DFT results

formula & case & theory & remark & O 1s binding energy shift without final-state effects, relative to the O average in the defect-free film [eV] & O 1s binding energy shift in the initial-state approximation, relative to the same atom without the defect [eV] \\
\hline
amorphous InGaZnO4 (a-InGaZnO4) & O atom (bonded to 1 In, 1 Ga and 2 Zn; 3.94 Å from the defect) at an O vacancy (charge 0; the missing O was bonded to 1 In, 1 Ga and 1 Zn; nearest metals In at 1.6 Å, Ga at 1.6 Å, Zn at 2.7 Å, Zn at 3.1 Å and Ga at 3.4 Å) & r2SCAN & not checked against measurements; a learned potential made the glass; with the core hole its sign may differ & 0.06 & -0.15 \\